Calculated properties

ZrTeHI (space group R3m), two-dimensional crystal, 4-layer slab
functional: r2SCAN+D3(BJ)
remark: doubtful
WF: 2.79 eV